First-principles data

1. BaSrZr2O6 in Pmc2_1, #26: r²SCAN low-frequency dielectric constant 44.3
2. KAgSe in P4/nmm, #129: r²SCAN+rVV10 low-frequency dielectric constant 12.1